Calculated properties

DFT-HSE06 gives the monoclinic Hf$_5$Zr$_2$N$_2$ (010) surface in C2/m (film 4.4 angstroms in thickness) a computed bandgap energy of 0.0 eV.
rev-vdW-DF2 predicts that monoclinic Ta$_6$Nb$_5$ in C2/m has a computed bandgap energy of 0.0 eV.